- amorphous HfO<sub>2</sub>/monolayer WSe<sub>2</sub> stack, added Cl atom (bonded to 1 Hf at 2.38 Å; 1.2 Å into the amorphous HfO2 from the interface) at an O dangling bond (backed by one Hf) with Cl in place of the O (charge 0; 1.2 Å into the amorphous HfO2 from the interface) in a stack: HSE06 on HSE06+D3(BJ) geometries (remark: one small model of the interface) intrinsic-atomic-orbital (IAO) charge of Cl (ground state) -0.38 e